C₁₆H₁₂Cl₂HgN₄O₂ [P1̄, triclinic]
functional: r²SCAN+rVV10
EFG Vzz (O): -13.0 ×10²¹ V/m²
(Vxx − Vyy)/Vzz at the O site: 0.60
absolute value of the nuclear quadrupole coupling constant of oxygen: 8.07 MHz
max. NQR freq. (O): 2.28 MHz
EFG Vzz (Cl): 18.9 ×10²¹ V/m²
(Vxx − Vyy)/Vzz at the Cl site: 0.27

WSb₂S [C2/m, monoclinic]
functional: DFT-r2SCAN
(ρλ)_max (worst transport axis): 506 ×10⁻¹⁶ Ω m²

IrNi₂Ge [P4/mmm, tetragonal]
functional: DFT-r2SCAN
average Bader volume of Ni: 10.3 Å3
average Bader volume of Ir: 16.7 Å3
average Bader volume of Ge: 11.7 Å3

K2AgPbBr6 [P21/c]
functional: r²SCAN+rVV10
Ag-4d N(EF) per eV per Ag atom: 0.32
Pb-6s N(EF) per eV per Pb atom: 0.32
Pb-6p N(EF) per eV per Pb atom: 0.037
Br-4p N(EF) per eV per Br atom: 0.25

SnLa₄SbN [Cmcm, orthorhombic]
functional: r²SCAN+rVV10
(ρλ)_max (worst transport axis): 80.9 ×10⁻¹⁶ Ω m²
degree of transport spin polarisation: 18 %

Sr3Ce3NpN8 [R-3m]
functional: DFT-r2SCAN
absolute value of the spin moment μS at the Np site (SOC included): 0.98 Bohr magnetons

La12Fe3In2 [I4/mmm]
functional: DFT-r2SCAN
average Bader volume of La: 31.1 Å3
average Bader volume of Fe: 27.3 Å3
average Bader volume of In: 45.2 Å3

BiTiBO5 [C2/c]
functional: DFT-r2SCAN
average volume per atom: 10.8 A^3/atom

LaYInGa [P4mm]
functional: DFT-r2SCAN
shortest Y–Ga bond length: 3.10 Å
shortest Y–In bond length: 3.23 Å
shortest La–Ga bond length: 3.30 Å

C15H10Br2ClHgN3O [P-1]
functional: r²SCAN+rVV10
mean Bader effective charge QB of Cl: -0.26 e

SnGa₂Ni₅ [I4/mmm, tetragonal]
functional: DFT-r2SCAN
(ρλ)_max (worst transport axis): 13.1 ×10⁻¹⁶ Ω m²

UBeRbS₄ [P2₁/m, monoclinic]
functional: DFT-r2SCAN
shortest Be–S bond length: 2.08 Å
shortest U–S bond length: 2.57 Å
shortest Rb–S bond length: 3.26 Å

Zr₃LiNa₃Se₈ [R3̄m, rhombohedral]
functional: DFT-r2SCAN
CBM effective mass: 0.69 m₀

In₂TeS₂ [I4₁md, tetragonal]
functional: r²SCAN + spin-orbit coupling
band gap Eg including spin-orbit coupling (r2SCAN): 1.95 eV

RhCu₂K₃Cl₉ [P3̄m1, trigonal]
functional: DFT-r2SCAN
shortest Cu–Cl bond length: 2.36 Å
shortest Rh–Cl bond length: 2.38 Å
shortest K–Cl bond length: 3.42 Å

Ni₃YLa [Cmcm, orthorhombic]
functional: DFT-r2SCAN
nearest-neighbour Ni–Ni distance: 2.36 Å
shortest Y–Ni bond length: 2.82 Å
shortest La–Ni bond length: 3.05 Å